Calculated properties

We ran r2SCAN on YLa7 in Fm-3m and found that its unscreened plasma energy of the conduction electrons is 3.23 eV, its lowest plasmon energy is 9.46 eV, its negative of the ratio of the real to the imaginary part of the permittivity at 633 nm is 0.64, its solar absorptance of an opaque sample is 27 %, its luminous transmittance of a 10 nm thick film is 21 % and its mean ε2 over 800–2500 nm (interband only, no Drude term) is 58.

We ran r2SCAN on HoCr2Si2 in I4/mmm and found that its unscreened plasma energy of the conduction electrons is 3.10 eV, its smallest principal value of unscreened ħω_p is 2.66 eV, its lowest plasmon energy is 17.53 eV, its solar absorptance of an opaque sample is 51 %, its luminous transmittance of a 10 nm thick film is 24 % and its bandwidth of hyperbolic dispersion is 0.00 eV.

We ran r2SCAN on AlCu5Pt6 in Cmmm and found that its unscreened plasma energy of the conduction electrons is 6.04 eV, its smallest principal value of unscreened ħω_p is 5.93 eV, its negative of the ratio of the real to the imaginary part of the permittivity at 633 nm is 0.39, its solar absorptance of an opaque sample is 33 %, its luminous transmittance of a 10 nm thick film is 27 % and its bandwidth of hyperbolic dispersion is 0.00 eV.

We ran r2SCAN on RhTbGe2 in Immm and found that its unscreened plasma energy of the conduction electrons is 3.25 eV, its smallest principal value of unscreened ħω_p is 1.91 eV, its lowest plasmon energy is 16.94 eV, its solar absorptance of an opaque sample is 49 %, its luminous transmittance of a 10 nm thick film is 27 % and its bandwidth of hyperbolic dispersion is 0.00 eV.